Simulation summary

1. vapor-phase elimination of atomic O from WO2F2 to give WOF2: B2GP-PLYP-D3(BJ)//ωB97X-D3(BJ) (remark: not checked against measurements) dissociation energy at 0 K 7.22 eV
2. gas-phase dissociation ZnMe2(PH3) → ZnMe2 + PH3: B2GP-PLYP-D3(BJ)//ωB97X-D3(BJ) (remark: not checked against measurements) dissociation energy at 0 K 0.07 eV
3. vapor-phase elimination of atomic H from P(O)H to give PO: PBE0-D3(BJ)//ωB97X-D3(BJ) (remark: not checked against measurements) dissociation energy at 0 K 2.68 eV
4. dissociation of gaseous CdI into Cd and I atoms: PBE0-D3(BJ)//ωB97X-D3(BJ) (remark: not checked against measurements) dissociation energy at 0 K 1.14 eV
5. vapor-phase elimination of atomic H from ReH4 to give ReH3: ωB97M-V//ωB97X-D3(BJ) (remark: not checked against measurements; a ground state's spin is unsure) dissociation energy at 0 K 2.84 eV
6. vapor-phase elimination of atomic O from FeO(OH)2 to give Fe(OH)2: r2SCAN-D4//ωB97X-D3(BJ) (remark: not checked against measurements; the double hybrid and the other functionals disagree) dissociation energy at 0 K 3.88 eV
7. vapor-phase elimination of atomic H from IrH2 to give IrH: B2GP-PLYP-D3(BJ)//ωB97X-D3(BJ) (remark: not checked against measurements) dissociation energy at 0 K 3.00 eV
8. gas-phase dissociation AlCl2(NHtBu) → AlCl2 + NHtBu: ωB97M-V//ωB97X-D3(BJ) (remark: not checked against measurements) dissociation energy at 0 K 4.36 eV